Simulation summary

willemite-II silicon nitride, nitrogen-site carbon ($\mathrm{C_{N}}$), on 1 of 16 sublattice sites by rSCAN (remark: doubtful) → total spin moment per cell 1 μB
O$_{4}$TiW(100) surface in I$\bar{4}$m2, #119, 3.9 Å thick film by PBE → DOS within ~0.2 eV of E$_{F}$ 0.493 states/eV per atom
Al$_{2}$As$_{4}$Ga$_{3}$Sb(010) surface in Imm2, #44, 4.1 Å thick film by PBEsol (remark: doubtful: it includes the strain energy of another functional's geometry) → surface energy σ 0.59 J/m^2
hcp strontium(10$\bar{1}$0) surface, 3.6 Å thick film by r²SCAN+D4 → E$_{vac}$ − E$_{F}$ 2.57 eV; vs experiment: Sr (phase not stated): work function = 2.59 eV (polycrystal, less well substantiated, thermionic)
ordered Zn$_{0.75}$Cd$_{0.25}$O in P$\bar{4}$3m, #215 by AM05 → V/N 12.7 Å³ per atom
manganese(III) chloride (MnCl$_{3}$) in P3$_{2}$12, #153, nanosheet, 1L by HSE06 (remark: not the ground state) → ionization energy 8.23 eV
O$_{6}$Sr$_{2}$TaTi in Fm$\bar{3}$m, #225 by PBEsol → theoretical band gap 0.00 eV
MoS$_{3}$TaTe in P3m1, #156, tantalum-site bismuth ($\mathrm{Bi_{Ta}}$), on 1 of 4 sublattice sites by PBEsol (remark: doubtful: it includes the strain energy of another functional's geometry) → ΔE$_{sub}$ 4.55 eV